We ran r2SCAN+rVV10 on the band of the antisymmetric deformation of CH3 bonded to three Ru (4 modes per cell) at the reacting site before the step AlMe2* → AlMe* + Me* (earlier: AlMe3 monomer dissociates at its bond to Me) on clean (0001) surface of ruthenium (cell area 1.0 nm²) (remark: such values missed their lab check in r2SCAN+rVV10; one Me had left the Al atom beforehand, which the equation doesn't show; other bonds also changed, which the equation doesn't show) and found that its lowest harmonic frequency in the band is 1306 cm⁻¹ and its max. harmonic freq. in the band is 1326 cm⁻¹.

We ran r2SCAN+rVV10 on the band of the bend of OH bonded to two Al (the 2nd highest in wavenumber of 4 such; 2 modes per cell) at the reacting site before the step Ru(chd)(CO)3 → Ru(chd)(CO)2* + CO (chd = 1,3-cyclohexadiene) on hydroxylated α-Al2O3(0001), with 15.3 bridging OH per nm² (1.4 nm² cell) (remark: such values missed their lab check in r2SCAN+rVV10) and found that its lowest harmonic frequency in the band is 912 cm⁻¹ and its max. harmonic freq. in the band is 927 cm⁻¹.